According to HISS, Cl on C's site next to vanadium (V, which isn't a vacancy) on Si's site in 4H-SiC (space group P63mc) (on the quasi-cubic site of C and the quasi-cubic site of Si, net spin 2 μB at charge +2 and 3 μB at charge +1) (remark: the spin is unsure) has a mass-weighted displacement ΔQ between the charge states (+2/+1) of 1.60 amu^½ Å and a largest displacement of an atom between the charge states (+2/+1) of 0.28 Å.

According to r²SCAN molecular dynamics, a lattice F atom given an initial recoil energy in aluminium trifluoride (α-AlF3 structure, bonded to 2 Al, 176-atom cell at 0 K, kicked along [-0.81 -0.19 1 0.1], 79° from pointing at a bonded neighbour, on a line that passes 0.8 Å from the F atom 3.3 Å ahead, one trajectory after a recoil of 35.7 eV) (remark: may depend on the cell's size, as an interstitial ended nearer an image of its vacancy) has a number of vacant Al sites left of 0.00, a number of vacant F sites left of 1, a number of atoms left out of place (interstitial, shifted or on another element's site) of 1, a number of atoms that took a like atom's site of 3 and a final distance of the struck atom from its site of 3.4 Å.

According to DD-r²SCAN, the Ga_In–Mo_In pair in bixbyite diindium trioxide (in its lowest form at each charge) (remark: not checked against measurements) has a relaxation volume (charge +2, Fermi level at the valence band top) of -10.2 Å³ and a relaxation volume (charge +2, Fermi level at the conduction band bottom) of 1.2 Å³.

According to PBEsol on r²SCAN geometries, vacancy-mediated gallium diffusion in intermetallic Ni2Al3 (space group P-3m1) (on Ni's site, paired with a vacancy of Ni, rich limits set by the pure elements or spontaneous vacancies, ignoring other compounds) (remark: the same calculation in r2SCAN missed its lab check; the whole cell distorts, so it may depend on the cell's size; an upper bound; diffusion in real samples may be far faster) has an activation energy of diffusion with equilibrium vacancies (Ni-rich) of 4.61 eV and an activation energy of diffusion with equilibrium vacancies (Al-rich) of 3.06 eV.